La2Co2In (space group Cmmm) by r2SCAN + spin-orbit coupling => magneto-crystalline anisotropy energy density K_MCA 0.011 MJ/m³, E_MAE 0.0043 meV per magnetic atom
MnPt5 (space group P-62m) by r2SCAN + spin-orbit coupling => magneto-crystalline anisotropy energy density K_MCA -3.99 MJ/m³, E_MAE -2.3 meV per magnetic atom
trigonal Cl6MnNaV (space group P-31c) by r2SCAN + spin-orbit coupling => magneto-crystalline anisotropy energy density K_MCA -0.15 MJ/m³, E_MAE -0.098 meV per magnetic atom
V4Pt5Zn (space group P4/mmm) by r2SCAN + spin-orbit coupling => magneto-crystalline anisotropy energy density K_MCA -1.90 MJ/m³, E_MAE -0.42 meV per magnetic atom
Ti2FeCo (space group P4/mmm) by r2SCAN + spin-orbit coupling => magneto-crystalline anisotropy energy density K_MCA -0.025 MJ/m³, E_MAE -0.0042 meV per magnetic atom
tetragonal F7Rb3V2 (space group I4/mmm) by r2SCAN + spin-orbit coupling => magneto-crystalline anisotropy energy density K_MCA 0.010 MJ/m³, E_MAE 0.0063 meV per magnetic atom
Y2Co3Ge5 (space group Ibam) by r2SCAN + spin-orbit coupling => magneto-crystalline anisotropy energy density K_MCA 0.035 MJ/m³, E_MAE 0.036 meV per magnetic atom
hexagonal CoCrGe (space group P63/mmc) by r2SCAN + spin-orbit coupling => magneto-crystalline anisotropy energy density K_MCA -0.72 MJ/m³, E_MAE -0.17 meV per magnetic atom
tetragonal B2Mn5NbSc2 (space group P4/mbm) by r2SCAN + spin-orbit coupling => magneto-crystalline anisotropy energy density K_MCA -0.64 MJ/m³, E_MAE -0.11 meV per magnetic atom
tetragonal CuMnNi2 (space group I-4m2) by r2SCAN + spin-orbit coupling => magneto-crystalline anisotropy energy density K_MCA -1.29 MJ/m³, E_MAE -0.25 meV per magnetic atom
orthorhombic Ge4Mn4Y3 (space group Immm) by r2SCAN + spin-orbit coupling => magneto-crystalline anisotropy energy density K_MCA 0.043 MJ/m³, E_MAE 0.014 meV per magnetic atom
AgCl6Cs2Fe double perovskite by r2SCAN + spin-orbit coupling => magneto-crystalline anisotropy energy density K_MCA -0.029 MJ/m³, E_MAE -0.048 meV per magnetic atom
KMnF4 (space group P21/c) by r2SCAN + spin-orbit coupling => magneto-crystalline anisotropy energy density K_MCA 0.017 MJ/m³, E_MAE 0.0089 meV per magnetic atom
tetragonal Mn2MoNSn (space group P4/mmm) by r2SCAN + spin-orbit coupling => magneto-crystalline anisotropy energy density K_MCA 0.62 MJ/m³, E_MAE 0.13 meV per magnetic atom
trigonal AlCrV (space group P3m1) by r2SCAN + spin-orbit coupling => magneto-crystalline anisotropy energy density K_MCA -0.11 MJ/m³, E_MAE -0.014 meV per magnetic atom
orthorhombic Al5Fe4Zn (space group Pmmm) by r2SCAN + spin-orbit coupling => magneto-crystalline anisotropy energy density K_MCA 0.063 MJ/m³, E_MAE 0.013 meV per magnetic atom